Computed values

BaFeSbO6 (space group P312, No. 149), ↑↓↑↓ spin stacking of (10-11) planes
functional: OFR2
remark: doubtful: it includes the strain energy of another functional's geometry
energy relative to the ferromagnetic start: -11.05 meV per Fe atom

Cs2RbFeF6 (space group I4/m, No. 87), ↑↓↑↓ spin stacking of (110) planes
functional: r2SCAN
remark: doubtful: it includes the strain energy of another functional's geometry
energy relative to the ferromagnetic start: 0.86 meV per Fe atom

Y2FeC2 (space group C2/m, No. 12), non-spin-polarized
functional: TM
remark: doubtful: it includes the strain energy of another functional's geometry
energy relative to the ferromagnetic start: 91.61 meV per Fe atom

Cs2FeF6 (space group P-3m1, No. 164), ↑↓↑↓ spin stacking of (0001) planes
functional: r2SCAN
remark: doubtful: it includes the strain energy of another functional's geometry
energy relative to the ferromagnetic start: 68.69 meV per Fe atom

Fe12GaGe3 (space group Imm2), spins alternating (010) planes
functional: SOGGA
remark: doubtful: it includes the strain energy of another functional's geometry
energy relative to the ferromagnetic start: 108.1 meV per Fe atom

FeNbF6 (space group Fm-3m), spins alternating (111) planes
functional: vdW-DF2
remark: doubtful: it includes the strain energy of another functional's geometry
energy relative to the ferromagnetic start: 127.8 meV per Fe atom

Fe2Pd6Au (space group Fmmm), spins alternating (100) planes
functional: r2SCAN-L
remark: doubtful: it includes the strain energy of another functional's geometry
energy relative to the ferromagnetic start: 108.2 meV per Fe atom

FeGe2 (space group P4/mmm, No. 123), ↑↓↑↓ spin stacking of (110) planes
functional: AM05
remark: doubtful: it includes the strain energy of another functional's geometry
energy relative to the ferromagnetic start: -0.13 meV per Fe atom

Fe2Ga2O5 (space group P-3m1), no spin
functional: r2SCAN
remark: doubtful: it includes the strain energy of another functional's geometry
energy relative to the ferromagnetic start: 1342 meV per Fe atom

Sc2FeZn4Ge2 (space group I4/mmm), spins alternating (110) planes
functional: r2SCAN
remark: doubtful
energy relative to the ferromagnetic start: 147.1 meV per Fe atom

Ta2WFe (space group P4/mmm, No. 123), ↑↓↑↓ spin stacking of (100) planes
functional: BLYP+SOC
remark: doubtful: it includes the strain energy of another functional's geometry
energy relative to the ferromagnetic start: 37.38 meV per Fe atom

Fe3AlGe2 (space group P6/mmm, No. 191), non-spin-polarized
functional: rMS-RPBEl
remark: doubtful: it includes the strain energy of another functional's geometry
energy relative to the ferromagnetic start: 434.4 meV per Fe atom

trigonal FeGa2S4, non-spin-polarized
functional: LDA
remark: doubtful: it includes the strain energy of another functional's geometry
energy relative to the ferromagnetic start: -748.8 meV per Fe atom

ZrTa2Fe3 (space group P4/mmm, No. 123), non-spin-polarized
functional: WC
remark: doubtful: it includes the strain energy of another functional's geometry
energy relative to the ferromagnetic start: 44.56 meV per Fe atom

Cs2FeBrF6 (space group I4/mmm, No. 139), non-spin-polarized
functional: LDA+U
energy relative to the ferromagnetic start: 2413 meV per Fe atom

YbFe2Ge2 (space group I4/mmm, No. 139), ↑↓↑↓ spin stacking of (001) planes
functional: BLYP
remark: doubtful: it includes the strain energy of another functional's geometry
energy relative to the ferromagnetic start: -17.18 meV per Fe atom

Fe4N3 (space group I4/mmm, No. 139), ↑↓↑↓ spin stacking of (110) planes
functional: r2SCAN
remark: doubtful: it includes the strain energy of another functional's geometry
energy relative to the ferromagnetic start: 101.8 meV per Fe atom

FeSn2 (space group Fddd, No. 70), ↑↓↑↓ spin stacking of (010) planes
functional: r2SCAN
remark: doubtful: it includes the strain energy of another functional's geometry
energy relative to the ferromagnetic start: 216.7 meV per Fe atom

Sr2Fe3O5 (space group Cmmm), no spin
functional: SOGGA11
remark: doubtful: it includes the strain energy of another functional's geometry
energy relative to the ferromagnetic start: 471.9 meV per Fe atom

Fe8Au (space group Immm), no spin
functional: HSE06
remark: doubtful: it includes the strain energy of another functional's geometry
energy relative to the ferromagnetic start: 2065 meV per Fe atom

FePt5 (space group Cmmm), spins alternating (010) planes
functional: r2SCAN
remark: doubtful: it includes the strain energy of another functional's geometry
energy relative to the ferromagnetic start: 12.55 meV per Fe atom

Zr2Fe2GeSb (space group I-42d, No. 122), non-spin-polarized
functional: LDA
remark: doubtful: it includes the strain energy of another functional's geometry
energy relative to the ferromagnetic start: -90.49 meV per Fe atom

Ag2AlFeCl6I2 (space group P1, No. 1), non-spin-polarized
functional: LDA
remark: doubtful: it includes the strain energy of another functional's geometry
energy relative to the ferromagnetic start: 1502 meV per Fe atom

CdFeC2O6 (space group R-3, No. 148), ↑↓↑↓ spin stacking of (10-10) planes
functional: HSE06
remark: doubtful: it includes the strain energy of another functional's geometry
energy relative to the ferromagnetic start: -104.5 meV per Fe atom